{"formula": "AlH₂(acac) adsorbed on Al/Ni-terminated NiAl(110)", "case": "acac: acetylacetonate", "xc": "detailed balance with unit sticking on r²SCAN+rVV10//rev-vdW-DF2", "remark": "the same calculation in rev-vdW-DF2 missed its lab check on binding energies", "log10 k_des (s⁻¹) at 200 °C": -6.9, "log10 k_des (s⁻¹) at 300 °C": -2.6, "log10 k_des (s⁻¹) at 400 °C": 0.4}
{"formula": "hydroxylated m-ZrO₂(-111) with 4.5 bridging OH/nm²", "case": "inhibitor layer of butylphosphonic acid (bound by BuPO3H2 + OH* → PC4H10O3* + H2O), supercell area of 1.33 nm²", "xc": "optB88-vdW//r²SCAN+rVV10", "remark": "r2SCAN+rVV10 missed its lab check on layers' densities and losses", "reaction energy per added molecule from 0 to 0.8 per nm² [eV]": -1.81, "reaction energy per added molecule from 0.8 to 1.5 per nm² [eV]": -2.31, "reaction energy per added molecule from 1.5 to 2.3 per nm² [eV]": -2.58, "reaction energy per added molecule from 2.3 to 3 per nm² [eV]": -1.16, "reaction energy per added molecule from 3 to 3.8 per nm² [eV]": -1.41, "reaction energy per added molecule from 3.8 to 4.5 per nm² [eV]": -1.43}
{"formula": "two-layer vdW heterostructure stacked AbA CaC with WSe₂ beneath H-MoSTe (S-Mo-Te from the bottom)", "case": "site letters run upward, cations lowercase and anions uppercase, layers constrained to equal in-plane lattice constants", "xc": "rev-vdW-DF2 with spin-orbit coupling", "remark": "not checked against measurements", "VBM at K relative to the vacuum level above [eV]": -3.701, "layer 1 contribution to the VBM (layers counted from the bottom) [%]": 99, "layer 2 contribution to the VBM (layers counted from the bottom) [%]": 1, "E_CBM at wave vector 0.56 × ΓK w.r.t. the vacuum above the top surface [eV]": -3.522, "contribution of layer 1 from the bottom to the conduction band minimum [%]": 2, "contribution of layer 2 from the bottom to the conduction band minimum [%]": 98}
{"formula": "beta-silicon nitride", "case": "V_Si, charge 0, spin 1, about Cs symmetry, nucleus: N with 1 N at 1.50 Å and 2 Si at 1.73 to 1.77 Å, part of the defect, 3.86 Å from the atom with the most spin", "xc": "HSE", "isotropic part of the nitrogen-14 hyperfine tensor [MHz]": -0.19, "nitrogen-14 anisotropic hyperfine parameter (A∥ − a)/2 [MHz]": 0.06, "CQ(¹⁴N) [MHz]": 6.87, "quadrupole asymmetry parameter": 0.82, "Voronoi spin population of the atom [electrons]": -0.001}
{"formula": "perovskite SrHfO3 with 1 Mg for Hf and 1 O vacancy in 8 formula units", "case": "lowest arrangement found, stress-free, space group P1, pseudocubic axes a ≤ b ≤ c, single domain at 0 K and fixed strain", "xc": "LDA", "remark": "the same calculation in r2SCAN+rVV10 missed its lab check", "minimum principal static relative permittivity": 21.0, "intermediate principal static dielectric constant": 24.6, "ε_static (largest eigenvalue)": 27.8}
{"formula": "interstitial H in amorphous In-Ga-Zn oxide (In:Ga:Zn = 5:1:3)", "case": "168-atom sample no. 3, Fermi level at the conduction band minimum, against ½H2", "xc": "DD-PBE0", "remark": "a learned potential made the glass; the activation energy is too high, to judge by measurements", "combined formation (lowest) and long-range migration energy, E_f + Eb, in the +1 charge state [eV]": 0.33}
{"formula": "CH3NH2 adsorbed on Si/Ti-terminated C54-TiSi2(131) (axes a < b < c)", "xc": "detailed balance with unit sticking on rev-vdW-DF2", "remark": "this method missed its lab check on binding energies", "log10 k_des (s⁻¹) at 200 °C": -0.2, "log10 k_des (s⁻¹) at 300 °C": 2.6, "log10 k_des (s⁻¹) at 400 °C": 4.6}
{"formula": "amorphous InGaZnO₄ quenched at 270 K/ps", "case": "O atom (bonded to 1 In and 2 Ga; 2.64 Å from the defect) at an O vacancy (charge 0; the missing O was bonded to 2 In and 1 Ga; nearest metals Ga at 1.7 Å, In at 2.0 Å, In at 2.5 Å, Zn at 2.9 Å and In at 3.0 Å)", "xc": "HSE06 on r²SCAN geometries", "remark": "such values missed their lab check; a learned potential made the glass", "C_Q (e²qQ/h) of ¹⁷O [MHz]": 5.18}
{"formula": "amorphous In-Ga-Zn oxide (In:Ga:Zn = 4:1:1)", "case": "O atom (neighbours Ga at 1.96 Å (which has 4 O), In at 2.11 Å (5 O), In at 2.16 Å (5 O), In at 2.65 Å (6 O); 1.96 Å from the defect) at an O vacancy (charge +2; the missing O was bonded to 3 In and 1 Ga; nearest metals In at 2.2 Å, In at 2.3 Å, In at 2.4 Å, Ga at 2.4 Å and In at 3.1 Å), 1 eV broadening, energy scale calibrated to ZnO's measured peak", "xc": "r²SCAN with half a core hole", "remark": "such values missed their lab check; a learned potential made the glass", "O K-edge absorption onset at a cross section of 0.25 Mb [eV]": 531.51, "O K-edge XAS centroid (528–548 eV) [eV]": 538.53, "O K-edge XANES peak energy (peak 1 of 3) [eV]": 534.1, "O K-edge XAS peak position (peak 2 of 3) [eV]": 539.7, "O K-edge absorption peak energy (3rd of 3 peaks) [eV]": 545.4}
{"formula": "[Fe(OH)₄]2− in water", "case": "tetrahedral, quintet", "xc": "B3LYP-D4/C-PCM with 12 explicit outer waters", "average Fe–O distance to the hydroxo ligands [Å]": 2.020, "mean number of H-bonds donated by the solute to the outer waters": 3, "mean count of accepted hydrogen bonds from outer-sphere water": 8}
{"formula": "amorphous hydrogenated silicon carbonitride (a-SiCN:H) containing 39 at.% hydrogen (Si₃₆N₂₂C₂₈H₅₄ model)", "case": "one H2 molecule, guest in the most stable position of one cell, its centre 2.59 Å from the nearest atom of the empty glass, nearest guest–host pair H–H at 2.61 Å", "xc": "r²SCAN+rVV10", "remark": "not checked against measurements; the glass is a bond-switching model", "incorporation energy E_inc (free-gas reference, negative means bound) [eV]": -0.14, "ΔZPE of dissolution [eV]": 0.06}
{"formula": "Cu", "sg": "Fm-3m", "case": "O-S pair (interstitial O and S on Cu's site), 108-site supercell, 3.85 Å apart, sharing 1 host neighbour, O beside 6 Cu", "xc": "r²SCAN", "S off-site displacement [Å]": 0.18}